## Cu7P in Fm-3m, neutral Cu vacancy (next to 10 Cu and 2 P), 32-atom cell, P-rich
r2SCAN results
formation energy: 0.62 eV

## Ti5Mo3C2N2 in C2, No. 5, neutral Mo vacancy (next to 1 C and 2 N), supercell size: 36 atoms, reference: pure elements
HSE06 results
remark: doubtful: it includes the strain energy of another functional's geometry
formation energy: 2.73 eV

## hafnium zirconium nitride HfZr2N in Immm, No. 71, neutral O interstitial defect, supercell size: 36 atoms, reference: pure elements
r2SCAN results
formation energy: -5.42 eV

## SrCa3Zn2 intermetallic in P4mm, No. 99, neutral Ca vacancy (13-fold site), supercell size: 24 atoms, reference: pure elements
HSE06 results
remark: doubtful: it includes the strain energy of another functional's geometry
formation energy: 1.48 eV

## Zn4SnGeO8 in C2/m, neutral Sn-on-Zn antisite (6-fold site), 28-atom cell, from the pure elements
HSE06 results
remark: doubtful: it includes the strain energy of another functional's geometry
formation energy: 3.40 eV

## Hf2Se3Te in P2/m, No. 10, neutral Li interstitial defect, supercell size: 24 atoms, reference: pure elements
HSE06+D3(BJ) results
remark: doubtful: it includes the strain energy of another functional's geometry
formation energy: -1.75 eV

## manganese ruthenium arsenide MnRu2As in Fm-3m, No. 225, neutral H interstitial defect, supercell size: 32 atoms, reference: pure elements
PBEsol results
formation energy: 1.13 eV

## TaWMo14 in P4/mmm, neutral Ta-on-Mo antisite (site 5 of 5), 32-atom cell, from the pure elements
r²SCAN-L results
remark: doubtful: it includes the strain energy of another functional's geometry
formation energy: -0.36 eV

## SrGeN2 in I-42d, neutral Ge vacancy, 32-atom cell, from the pure elements
r2SCAN results
formation energy: 7.63 eV

## MnCoZn2 intermetallic in P4mm, No. 99, neutral Co vacancy, supercell size: 32 atoms, reference: pure elements
SevenNet-0 (machine-learned potential) results
formation energy: 0.76 eV

## TiMo3S7Se in Pm, No. 6, neutral Mo vacancy (next to 4 S and 2 Se), supercell size: 24 atoms, reference: pure elements
TM results
remark: doubtful: it includes the strain energy of another functional's geometry
formation energy: 5.86 eV

## Pb3SeTe2 in P-1, No. 2, neutral Te vacancy (site 2 of 3), supercell size: 24 atoms, reference: pure elements
r2SCAN results
remark: doubtful
formation energy: 2.54 eV

## Sr4SbP2 in I-42d, No. 122, neutral P vacancy, supercell size: 28 atoms, reference: pure elements
MACE-MPA-0 (machine-learned potential) results
formation energy: 0.74 eV

## magnesium zinc cobalt sulfide MgZnCo4S8 in F-43m, No. 216, neutral Cu interstitial defect, supercell size: 28 atoms, reference: pure elements
LDA results
remark: doubtful: it includes the strain energy of another functional's geometry
formation energy: 1.06 eV

## SnGeO2 in P4/nmm, No. 129, neutral Ge self-interstitial, supercell size: 32 atoms, reference: pure elements
HSE06 results
remark: doubtful: it includes the strain energy of another functional's geometry
formation energy: 4.11 eV

## hafnium zirconium gold germanide HfZrAu2Ge4 in P4mm, No. 99, neutral Hf vacancy, supercell size: 32 atoms, reference: pure elements
r²SCAN+SOC results
remark: doubtful: it includes the strain energy of another functional's geometry
formation energy: 2.95 eV